Calculated properties

[MACE-MPA-0 (machine-learned potential)] TaCo₂Ni (space group #166): lowest optical phonon frequency at Γ (imaginary shown as negative) = 90.94 1/cm
[MACE-MPA-0 (machine-learned potential)] Ag₂Cr₂SnS₆ (space group #12): lowest optical phonon frequency at Γ (imaginary shown as negative) = 22.86 1/cm
[GGA-PBEsol] Ti₃MoCo₂ (space group #123): lowest optical phonon frequency at Γ (imaginary shown as negative) = 99.08 1/cm
[PET-OMat-S+D3(BJ) (machine-learned potential)] TiSi₃C₄ (space group #8): lowest optical phonon frequency at Γ (imaginary shown as negative) = 201.9 1/cm
[GGA-PBEsol] TaNi₂Al₅ (space group #139): lowest optical phonon frequency at Γ (imaginary shown as negative) = 127.1 1/cm
[GGA-PBEsol] CsCNSe (space group Pnma): lowest optical phonon frequency at Γ (imaginary shown as negative) = 30.97 1/cm
[GGA-PBEsol] Ti₂MoMn₃ (space group #123): lowest optical phonon frequency at Γ (imaginary shown as negative) = 108.7 1/cm
[SevenNet-0 (machine-learned potential)] Nb2WSi2 (space group P4/mbm): lowest optical phonon frequency at Γ (imaginary shown as negative) = 78.16 1/cm